{"formula": "Mg3Lu", "sg": "Pm-3m", "case": "(111) surface, 10.4 Å film", "xc": "DFT (LDA)", "nearest-neighbor distance averaged over all atoms [Å]": 3.100, "slab thickness between the outermost nuclei [Å]": 7.901, "separation of the closest pair of atoms [Å]": 3.084}
{"formula": "WMoS₄", "sg": "Pmma", "xc": "DFT (LDA)", "remark": "doubtful: it includes the strain energy of another functional's geometry", "formation energy from the elements [eV per atom]": -1.07}
{"formula": "WSTe", "sg": "R3m", "case": "2D sheet, 3 layers", "xc": "r2SCAN+rVV10", "remark": "doubtful", "work function Φ [eV]": 5.97}
{"formula": "Li₂VCoP₂", "sg": "P4̄m2", "xc": "SevenNet-l3i5 (machine-learned potential)", "volume per atom [A^3/atom]": 14.1}
{"formula": "BaSeS", "sg": "Cc", "case": "(010) surface, 4.9 Å film", "xc": "PBE+D3", "electron affinity (EA) [eV]": 3.59}
{"formula": "W₂MoS₃Se₃", "sg": "Cm", "case": "2D sheet, 1 layer", "xc": "r2SCAN+D3(BJ)", "cleavage energy Ecl [J/m²]": 0.43}
{"formula": "Zn₂Cd₂SSeTe₂", "sg": "Pmm2", "xc": "DFT (PBE)", "volume per atom [A^3/atom]": 28.6}
{"formula": "strontium chloride (SrCl₂)", "sg": "Pnnm", "case": "(0 1 0) face, 10.0 Å film", "xc": "DFT (PBE)", "remark": "doubtful: it includes the strain energy of another functional's geometry", "surface energy per unit area [J/m²]": 0.23}
{"formula": "zirconium ditelluride (ZrTe₂)", "sg": "P3̄m1", "xc": "PBE+D3(BJ)", "DOS near EF (about ±0.2 eV) [states/eV per atom]": 0.339, "mean magnitude of the group velocity on the Fermi surface [10⁵ m/s]": 5.354}
{"formula": "molybdenum diselenide (MoSe₂)", "case": "Se(Mo) (q = 0) defect in a sheet, 36-atom cell", "xc": "DFT (PBEsol)", "vertical height h between the lowest and highest atoms [Å]": 3.450, "average outward breathing displacement of the defect's nearest neighbours [Å]": 0.124, "maximum host-atom displacement [Å]": 0.204}
{"formula": "In₄AlGaP₄As₂", "sg": "Cm", "xc": "PET-OMAD-S (machine-learned potential)", "volume per atom [A^3/atom]": 24.5}
{"formula": "Cd₂Zn₃S₅", "sg": "Cm", "case": "V(Zn) (q = 0) defect (site 1 of 3), 30-atom cell, from the pure elements", "xc": "DFT (PBE)", "ΔEf [eV]": 4.06}
{"formula": "InGaAlAs3", "sg": "P3m1", "xc": "DFT (PBEsol)", "volume per atom [A^3/atom]": 24.6}
{"formula": "C54 titanium digermanide", "case": "(1 0 0) face, 8.7 Å film", "xc": "WC", "work function Φ [eV]": 4.01}
{"formula": "zirconium germanate (ZrGeO₄)", "sg": "F222", "case": "P(O) defect (5-fold site), under +1.5% of biaxial strain in the (110) plane (on the ordered crystal's own axes), 25% P", "xc": "DFT (PBE)", "theoretical gap between the highest occupied and lowest unoccupied levels [eV]": 0.000}
{"formula": "lead selenide (PbSe)", "sg": "Cmcm", "case": "2D sheet, 3 layers", "xc": "DFT (LDA)", "theoretical energy gap [eV]": 0.88, "lab value": "bulk PbSe (halite, Fm-3m): band gap = 0.26 eV (298 K)"}
{"formula": "Ba2InBi", "sg": "Amm2", "case": "(110) surface, 3.6 Å film", "xc": "DFT (PBE)", "work function Φ [eV]": 2.49}
{"formula": "ZrTiSi₂", "sg": "Pmn2₁", "case": "(1 0 0) face, 3.7 Å film", "xc": "DFT (PBEsol)", "surface energy per unit area [J/m²]": 2.13}
{"formula": "indium bismuthide (InBi)", "sg": "P4/nmm", "case": "Pb(In) defect, 1 in 16", "xc": "rev-vdW-DF2", "remark": "doubtful: it includes the strain energy of another functional's geometry", "substitutional energy [eV]": 0.06}
{"formula": "ZrSnS₂Se₂", "sg": "P3m1", "xc": "rev-vdW-DF2", "lattice constant a [Å]": 3.740, "unit cell dimension c [Å]": 23.99}
{"formula": "WMoSi₄", "sg": "P4/mmm", "xc": "DFT (r2SCAN)", "DOS near EF (about ±0.2 eV) [states/eV per atom]": 0.071}
{"formula": "antiperovskite Sr₃NSb", "case": "Si(Sb) defect, 1 in 7", "xc": "DFT (PBE)", "lattice constant a [Å]": 5.204, "doped-site bond distance d_avg, averaged over the 12 nearest neighbours [Å]": 3.627, "ΔV/V (per-atom volumes) [%]": -0.671}
{"formula": "Pt2Mo-type MoNi₂", "sg": "Immm", "case": "(0 0 1) face, 15.2 Å film", "xc": "SevenNet-l3i5 (machine-learned potential)", "surface energy per unit area [J/m²]": 2.56}
{"formula": "4H-tin disulfide", "sg": "P6₃mc", "case": "2D sheet, 4 layers", "xc": "PBE+D3(BJ)", "remark": "doubtful", "electron affinity (EA) [eV]": 5.33, "lab value": "SnS2 (P-3m1): electron affinity = 4.16 eV (single crystal, 300 K, slight surface contamination, possible band bending, XPS and IPES)"}
{"formula": "InGa₂AlP₄", "sg": "P4̄m2", "case": "In(Ga) (q = 0) defect, 32-atom cell", "xc": "HSE06@PBE", "theoretical widest band gap in the vicinity of the Fermi level [eV]": 2.092, "theoretical gap between the highest occupied and lowest unoccupied levels [eV]": 2.092}
{"formula": "Ge₃Si₃N₈", "sg": "C2", "case": "V(N) (q = 0) defect (site 1 of 4), 28-atom cell", "xc": "DFT (PBE)", "remark": "doubtful: the moment doesn't fit the electron count, so bands are partly filled on this k-mesh", "total magnetization of the cell [Bohr magnetons]": 0.882, "highest spin moment of any atom [Bohr magnetons]": 0.208}
{"formula": "ZrSnTe₄", "sg": "P3̄m1", "case": "Bi(Sn) defect, 1 in 4", "xc": "r2SCAN+D3(BJ)", "lattice constant a [Å]": 4.059, "unit cell dimension c [Å]": 13.59, "doped-site bond distance d_avg, averaged over the 6 nearest neighbours [Å]": 3.049, "ΔV/V (per-atom volumes) [%]": 1.282}
{"formula": "trigonal Te", "sg": "P3221", "case": "(0001) surface, 15.9 Å film", "xc": "r2SCAN+rVV10", "work function Φ [eV]": 4.52, "lab value": "Te (A8, P3121): work function = 4.76 eV (photoelectric)"}
{"formula": "WMoN₂", "sg": "P3̄m1", "case": "(101̄0) face, 4.9 Å film", "xc": "DFT (LDA)", "work function Φ [eV]": 4.84}
{"formula": "Cd₂AsPSe₆", "sg": "R3", "xc": "rVV10", "lattice constant a [Å]": 6.688, "unit cell dimension c [Å]": 20.17, "crystallographic density Dx [g/cc]": 5.129, "nearest-neighbor distance averaged over all atoms [Å]": 2.414, "average spacing between adjacent layers [Å]": 6.725}
{"formula": "GST124 (GeSb₂Te₄)", "sg": "C2/m", "xc": "DFT (PBE)", "DOS near EF (about ±0.4 eV) [states/eV per atom]": 0.418}
{"formula": "HZO (HfZrO₄)", "sg": "P2₁", "case": "(1 0 0) face, 10.1 Å film", "xc": "DFT (r2SCAN)", "VBM depth below vacuum [eV]": 7.39}